Simulation summary

| formula | space group | functional | volume [Å³ per atom] |
|---|---|---|---|
| cubic CsNa₄Cu₃Cl₁₂ | No. 204 | r2SCAN+rVV10 | 23.6 |